Computed values

[the study of adsorption in HSE06 (starting from r2SCAN's structures)] Ni2W(CN)8 [I4/mcm], (101) surface: ΔE_H* (HSE06) = -1.43 eV
[the study of adsorption in HSE06 (starting from r2SCAN's structures)] Cs8Mo3O12(AsO4) [P-1, #2], (100)-oriented surface: ΔE_H* (HSE06) = -2.67 eV
[the study of adsorption in HSE06 (starting from r2SCAN's structures)] ordered Mg0.25Cd0.75O [Pmn2_1, #31], (010)-oriented surface, slab: large (remark: at this coverage): ΔE_H* (HSE06) = -0.68 eV
[the study of adsorption in HSE06 (starting from r2SCAN's structures)] HfGe [Cmcm, #63], (010)-oriented surface: ΔE_H* (HSE06) = 0.33 eV, ΔE_N* (HSE06) = -0.04 eV, E_ads(H) − E_ads(N) (HSE06) = 0.37 eV
[the study of adsorption in HSE06 (starting from r2SCAN's structures)] Ti3Al5 [C2/m, #12], (001)-oriented surface: ΔE_H* (HSE06) = -0.49 eV, ΔE_N* (HSE06) = -1.41 eV, E_ads(H) − E_ads(N) (HSE06) = 0.92 eV
[the study of adsorption in HSE06 (starting from r2SCAN's structures)] MgTi4C2N3 [Immm, #71], (001)-oriented surface: ΔE_H* (HSE06) = -0.25 eV, ΔE_Cl* (HSE06) = -0.94 eV, E_ads(H) − E_ads(Cl) (HSE06) = 0.68 eV
[the study of adsorption in HSE06 (starting from r2SCAN's structures)] Mn5O8 [C2/m, #12], (100)-oriented surface, slab: large: ΔE_H* (HSE06) = 0.03 eV
[the study of adsorption in HSE06 (starting from r2SCAN's structures)] Sc2B3C [Cmcm, #63], (010)-oriented surface: ΔE_H* (HSE06) = -1.23 eV, E_ads of CO (HSE06) = -2.54 eV, difference in adsorption energy (H minus CO) at the HSE06 level = 1.31 eV
[the study of adsorption in HSE06 (starting from r2SCAN+rVV10's structures)] Rb3VSe3S [Pnma, #62], (011)-oriented surface, slab: large: ΔE_H* (HSE06) = 0.08 eV
[the study of adsorption in HSE06 (starting from r2SCAN's structures)] KMnS2 [P-1], (010) surface, slab: large: ΔE_H* (HSE06) = 0.12 eV
[the study of adsorption in HSE06 (starting from r2SCAN's structures)] TaRu3 [P-6m2, #187], (0001)-oriented surface: ΔE_H* (HSE06) = -0.96 eV, E_ads of CO (HSE06) = -2.11 eV, difference in adsorption energy (H minus CO) at the HSE06 level = 1.14 eV
[the study of adsorption in HSE06 (starting from r2SCAN+rVV10's structures)] Rh5AgIn6 [Pmmm, #47], (001)-oriented surface: ΔE_H* (HSE06) = -0.49 eV
[the study of adsorption in HSE06 (starting from r2SCAN's structures)] IrCu [P4/nmm, #129], (001)-oriented surface (remark: on one of two sides that nearly tie): ΔE_H* (HSE06) = -0.10 eV, difference in adsorption energy (H minus CO) at the HSE06 level = 0.81 eV
[the study of adsorption in HSE06 (starting from r2SCAN's structures)] MgMo9Zn7Al18Ge [P1], (100) surface: ΔE_H* (HSE06) = -0.80 eV, ΔE_N* (HSE06) = -1.65 eV, E_ads(H) − E_ads(N) (HSE06) = 0.85 eV
[the study of adsorption in HSE06 (starting from r2SCAN's structures)] Pt2GeAsSe2 [P2_1, #4], (001)-oriented surface: ΔE_H* (HSE06) = -0.30 eV, ΔE_S* (HSE06) = 0.91 eV, E_ads(H) − E_ads(S) (HSE06) = -1.21 eV
[the study of adsorption in HSE06 (starting from r2SCAN's structures)] Ni2Sn5 [P4/nmm, #129], (001)-oriented surface: ΔE_H* (HSE06) = 0.49 eV